SevenNet-l3i5 (machine-learned potential) run on monoclinic Ag2 Al1 Ga1 O4 [P2/m] finished: energy of mixing from AgGaO2 and AgAlO2 in the R-3m structure = 4.908 meV/atom